According to r²SCAN, a Zn atom (bonded to 4 O; to 5 O without the defect; 1.73 Å from the defect) at an O vacancy holding one H (charge -1; as H on metal; the missing O was bonded to 2 In and 1 Ga; nearest metals Zn at 1.7 Å, In at 2.0 Å, In at 2.5 Å, Zn at 3.0 Å and Ga at 3.5 Å) in amorphous InGaZnO4 (cooled at 270 K/ps) (remark: such values missed their lab check; a learned potential made the glass; it may ionize in a larger cell; metals trap two of the electrons, and in HSE06 such forms are almost never as stable as charge +1) has a ⁶⁷Zn quadrupolar coupling constant C_Q of -20.3 MHz and a quadrupole asymmetry parameter η of 0.70.